Simulation summary

When TiPtSi (space group F-43m) is calculated with GGA-PBE, the calculated lowest direct bandgap is 1.743 eV.